Computed values

Calculations on K₃AsP₂ (C2/c) (+1.6% uniaxial strain parallel to [100]) with GGA-PBEsol yield a maximum distance from K to its first-shell neighbors of 3.680 Å and an avg. transverse strain ε_T of -0.750 %.
With GGA-PBEsol, we obtain for KPH (P1) (+3% uniaxial strain parallel to [100]) a maximum distance from K to its first-shell neighbors of 2.737 Å and an avg. transverse strain ε_T of -0.288 %.
Calculations on KFeSe₂ (C2/c) (+1.5% equibiaxial strain in (001)) with r²SCAN yield a maximum distance from K to its first-shell neighbors of 3.634 Å and a perpendicular strain ε_⊥ along the (001) normal of -0.499 %.
With GGA-PBEsol, we obtain for KNaTa₂O₆ (Amm2) (+3% equibiaxial strain in (001)) a maximum distance from K to its first-shell neighbors of 2.891 Å and a perpendicular strain ε_⊥ along the (001) normal of -2.070 %.
Calculations on K₂CdSiTe₄ (Fmm2) (+2.25% equibiaxial strain in (010)) with HSE yield a maximum distance from K to its first-shell neighbors of 4.367 Å and a perpendicular strain ε_⊥ along the (010) normal of -1.073 %.
With HSE, we obtain for CsKTi₂O₁₂I₂ (C2) (+1.6% equibiaxial strain in (001)) a maximum distance from K to its first-shell neighbors of 3.007 Å and a perpendicular strain ε_⊥ along the (001) normal of -1.733 %.
Calculations on K4Au2PBi (Amm2) (-1% uniaxial strain along [100]) with HSE yield a maximum distance from K to its first-shell neighbors of 4.212 Å and an avg. transverse strain ε_T of 0.264 %.
Calculations on K2NbCl2Br4 (C2/m) (at 1.5 GPa) with r²SCAN yield a maximum distance from K to its first-shell neighbors of 3.634 Å and a volumetric strain of -7.396 %.